Calculated properties

| Compound | Symmetry | Case | Functional | Remark | Result |
|---|---|---|---|---|---|
| Ir(C2H4)* → Ir* + C2H4* on the Al/Ir-terminated IrAl(110) surface with 5.9 AlCl nm⁻² preadsorbed | - | cell cross-section 1.02 nm^2 | r²SCAN+rVV10//rev-vdW-DF2 | the same calculation in rev-vdW-DF2 missed its lab check on clean surfaces' barriers; the layer rearranges into a higher form than its reference, and a lower one may exist; only an estimate, as no saddle converged | E_a from the adsorbed reactant 2.06 eV |
| Ge(111) surface with each topmost Ge atom bonded to one H atom | - | etch step (*Ge)SiH(OH)2 + H2O(g) → *GeH + SiH(OH)3(g) (H2O breaking the last Si-Ge back bond), supercell cross-section 1.25 nm² | transition-state theory on HSE06-D3(BJ)//r²SCAN+rVV10 | r2SCAN+rVV10 missed its lab check on barriers | log10(r/s⁻¹) for barrier crossing per vacant site from the gas at 1 Torr and 25 °C -11.7; log10(r/s⁻¹) for barrier crossing per vacant site from the gas at 1 Torr and 250 °C -5.8; log10(r/s⁻¹) for barrier crossing per vacant site from the gas at 1 Torr and 600 °C -2.5; log₁₀[k(25 °C)/s⁻¹] for reaction from the adsorbed complex -7.2; log₁₀[k(250 °C)/s⁻¹] for reaction from the adsorbed complex 1.1; log₁₀[k(600 °C)/s⁻¹] for reaction from the adsorbed complex 5.5 |
| GaAs | - | defect pair of an As-on-Ga antisite defect and a Ga vacancy defect, charge 0, spin 1/2, about C1 symmetry, nucleus: As with 3 Ga at 2.41 to 2.45 Å, 3.67 Å from the atom with the most spin | PBEsol on HSE06 geometries | probably depends on the cell's size | arsenic-75 quadrupolar coupling constant C_Q -40.7 MHz; N↑ − N↓ in the atom's Voronoi cell 0.056 electrons |
| wurtzite GaN | P63mc | F on N's site next to Mg on Ga's site, charge 0, spin 1/2, about C1 symmetry, nucleus: Ga with 4 N at 1.94 to 1.95 Å, 3.15 Å from the atom with the most spin | r²SCAN on HSE06 geometries | this charge is never the stable one | nuclear quadrupole coupling constant (NQCC) of gallium-69 -3.51 MHz; N↑ − N↓ in the atom's Voronoi cell 0.010 electrons |
| orthorhombic Ta2Bi2SrO9 | Cmc21, no. 36 | substitutional B impurity at the Sr site, atoms exchanged with reservoirs of the pure elements | r²SCAN with HSE06 band edges | not checked against measurements | formation energy (E_F = E_g/2) 2.80 eV; energetically most favorable charge state, Fermi level halfway between VBM and CBM 1 e |
| gaseous SnH(NH2)2 | - | name: diamidohydridotin | G0W0@ωB97X-D3(BJ)//ωB97X-D3(BJ) | not checked against measurements | vertical ionization energy from occupied level 1 (counted from the HOMO, degenerate levels as one) 7.7 eV; vertical ionization energy from occupied level 2 (counted from the HOMO, degenerate levels as one) 9.3 eV; vertical ionization energy from occupied level 3 (counted from the HOMO, degenerate levels as one) 10.0 eV; vertical ionization energy from occupied level 4 (counted from the HOMO, degenerate levels as one) 10.1 eV; vertical ionization energy from occupied level 5 (counted from the HOMO, degenerate levels as one) 10.9 eV; vertical ionization energy from occupied level 6 (counted from the HOMO, degenerate levels as one) 11.7 eV |
| AlN | - | defect pair of a substitutional C impurity at the N site and a substitutional O impurity at the N site, charge +1, spin 1/2, about C1 symmetry, nucleus: Al with 3 N at 1.87 to 1.91 Å and 1 C at 1.95 Å, 1.95 Å from the atom with the most spin | PBEsol on HSE06 geometries | the isotropic part lacks core polarization | ²⁷Al isotropic hyperfine coupling constant -1.55 MHz; ²⁷Al dipolar hyperfine coupling b (A_∥ = a_iso + 2b) 6.21 MHz |
| H2(ad) on a Mo(110) slab preloaded with 2.3 acac ligands per nm² | - | 1.75 nm² cell, acac: acetylacetonate | r²SCAN+rVV10//rev-vdW-DF2 | the same calculation in rev-vdW-DF2 missed its lab check on clean surfaces; the layer has a lower arrangement that the search missed | adsorption energy E_ads (negative = bound) -0.61 eV |
| orthorhombic Ru2Si | Pnma, no. 62 | freestanding 0.61-nm-diameter nanowire oriented along the [010] direction, periodic Ru6Si3 cell of 9 atoms, current parallel to the wire, at 300 K | RPBE on rescaled r²SCAN geometries | not checked against measurements | G_ball 2.98 G₀; Sharvin conductance per unit area 0.774 ×10¹⁵ S/m²; per-area ballistic conductance ratio (G/A)/(G/A)_bulk 1.05; (σ/τ)/(σ/τ)_bulk at equal constant τ 1.01; majority-spin ballistic conductance fraction G_maj/(G_maj + G_min) 56 % |
| bare Ir(111) | - | band of the antisymmetric deformation of CH3 bonded to Pt (mixed with the antisymmetric deformation of CH3 bonded to C; antisymmetric deformation of CH3 bonded to Ir; 5 modes per cell) at the reacting site after the step Pt(MeCp)Me3 → Pt(MeCp)Me2* + Me*, 1.0 nm² cell | r²SCAN+rVV10 | not checked against measurements; other bonds also changed, which the equation doesn't show; the product may have lower forms | absolute IR intensity A per cell (E-field perpendicular to the surface) 1.5 km/mol |
| gas-phase ligand exchange NiCp(NO) + AlH3 → NiH(NO) + AlH2Cp | - | - | PW6B95-D3(BJ)//ωB97X-D3(BJ) | not checked against measurements; spin-contaminated | enthalpy of the singlet transition state for step 1 of 2 relative to the separated reactants at 298 K -20.8 kJ/mol |
| In-Zn-O in the amorphous phase (In:Zn at. ratio 1:2) | - | metal with a share of the trapped electrons at an O vacancy holding one H (charge -1; with two electrons trapped on metals) | HSE06 ΔSCF on r²SCAN geometries | not checked against measurements; a learned potential made the glass; most sites may ionize in a larger cell; some sites include a lasting rearrangement of the glass; most sites are probably less stable than at charge +1 | In 3d binding energy shift scatter (1σ, 21 sites where the selected atom is In) 0.27 eV; Zn 2p binding energy shift scatter (1σ, 19 sites where the selected atom is Zn) 0.32 eV |